First-principles data

Crystal  Symmetry  Method  Result
CuTi2O2(PO4)2  P21/c  r²SCAN+U  average volume per atom 11.3 Å^3/atom
TaSrAsO6  P312  r2SCAN  bulk modulus B 112 GPa
TaRb3Te4  I-43m  r²SCAN+rVV10  calculated smallest direct gap including spin–orbit coupling (SOC) 1.44 eV
BaYTe2  R3m  r²SCAN+rVV10  colour parameter L* 46; redness (a*) -4; CIELAB b* -14; C*ab 14
ZnCuPd  P21/m  r2SCAN  absorption cross section per unit volume of a small sphere in water from 400 to 700 nm 24 μm²/μm³; absorption cross section per unit volume of a small sphere in water from 700 to 1350 nm 4.4 μm²/μm³
MgNiIr2  C2/m  r2SCAN  mean atoms-in-molecules (AIM) charge on Mg 1.60 e; mean atoms-in-molecules (AIM) charge on Ni -0.03 e; mean atoms-in-molecules (AIM) charge on Ir -0.79 e
SnSc2NiO6  R3  r²SCAN+U  mh* (ab plane) 12 m0; effective mass of holes in the c direction 6.7 m0
AuMnTe4  P2/m  HSE06  calculated energy gap 0.00 eV